crystal & symmetry & method & formation energy [eV/atom] \\
\hline
Pt11Ge6 & Amm2 & PBEsol & -0.39 \\
BaRuO3 & Pmn21 & r²SCANh & -2.03 \\
Cs3Rb12Ga(BF4)Br9Cl6 & R3m & r²SCAN+rVV10 & -2.20 \\
Zn2BeS3 & Cmc21 & r²SCAN & -1.02 \\
SrSn3O7 & P-1 & r²SCAN & -2.02 \\
W3B2C2 & P63/mmc & r²SCAN & -0.26 \\
Ba3Ga3PaGe2O14 & P321 & r²SCAN & -2.67 \\
MgPdTeO6 & P312 & r²SCANh & -1.32 \\
LiNd5Cu2Ta(SO4)6(TeO3)6 & P1 & r²SCAN+U & -2.06 \\
KGd3O4Br2 & P4/mmm & r²SCAN+rVV10 & -3.17 \\
Li6YSb3 & R-3m & r²SCAN & -0.88 \\
PdAg3 & Pmm2 & r²SCAN & -0.05 \\
Dy3Ni6Al2 & Im-3m & r²SCAN & -0.56 \\
Ba5W4O15 & R-3m & r²SCAN+rVV10 & -2.81 \\
Sc6V24C25 & C2/m & r²SCAN & -0.64 \\
Li2BeC6H3 & P-3c1 & r²SCAN+rVV10 & -0.07 \\